DFT results

DFT-PBEsol predicts that the Ru impurity on the (111) surface of Cu [Fm-3m, #225] (unreconstructed, with the A step (close-packed, with a square microfacet), on the vicinal (557) surface with terraces 12.4 Å wide, one Ru per 7.6 Å of step, with Ru in place of a step-edge Cu atom) (remark: converged only to about 0.04 eV) has a work function minus that of the bare surface of 0.10 eV.
DFT-PBEsol gives the Al impurity on the (0001) surface of Ru [P6_3/mmc, #194] (unreconstructed, with the B step (close-packed, with a triangular microfacet), on the vicinal (01-19) surface with terraces 10.5 Å wide on average, between A and B steps in turn, one Al per 8.1 Å of step, with Al attached to the step as an adatom) (remark: converged only to about 0.04 eV) a work function minus that of the bare surface of -0.03 eV.